First-principles data

Ti4AlN3 MAX phase, substitutional As on the N site (site 1 of 2), 16.7% As / PBE / calculated HOMO-LUMO gap 0.000 eV
Mo3InSe3 (P63/m), substitutional Ga on the In site, 1 in 4 / RPBE / calculated HOMO-LUMO gap 0.000 eV